Calculated properties

1. CdHg3Zn2Te6 (P1): PBEsol lattice constant a 4.487 Å, lattice constant b 7.360 Å, lattice constant c 11.92 Å
2. monoclinic Mo2CoS4 (C2/m): r²SCAN density of states within about 0.2 eV of the Fermi level 0.394 states/eV per atom
3. monoclinic BaSrCa4F12 (C2/m): LDA energy of formation -4.18 eV per atom
4. monoclinic Fe3PtPd4Ni4 (Pm), Ag_Pd (next to 4 Fe, 2 Ni, 4 Pd and 2 Pt), with 25% silver: PBE density of states within about 0.4 eV of the Fermi level 0.911 states/eV per atom, spin polarisation near the Fermi level -60.98 %, net spin moment of the cell 13.35 μB, largest spin moment on one atom 3.158 μB